Computed values

Compound, Space group, System, Functional, Theoretical smallest direct gap [eV]
Sn3SeTe2, P-3m1, "(11-20) surface, 8.9 Å film", HSE06 hybrid DFT, 1.047